formula  system  functional  remark  result
a-Hf2Si2O5N2  reaction Hf-O + NH3 → Hf-NH2 + H-O of one molecule with one Hf-O bond, at one 1.89 Å bond picked as typical, with the attacked Hf bonded to 3 O and 2 N, and the leaving O to 1 Si and 1 Hf at an angle of 157° to the bond, with the molecule beside it, before it reacts  r2SCAN+rVV10  a learned potential made the glass  net Bader charge of the hafnium atom under attack 2.55 e; net Bader charge on the departing O -1.45 e; Bader effective charge of the N atom originating from the molecule -1.24 e; QTAIM charge of the transferred H atom 0.44 e
a-HfAl2O5  reaction Hf-O + HBr → Hf-Br + H-O of one molecule with one Hf-O bond, at one 2.11 Å bond picked for a low transition state, with the attacked Hf bonded to 7 O, and the leaving O to 3 Hf and 1 Al at angles of 93°, 105° and 150° to the bond, before the molecule comes  r2SCAN+rVV10  a learned potential made the glass  net Bader charge of the hafnium atom under attack 2.62 e; net Bader charge on the departing O -1.36 e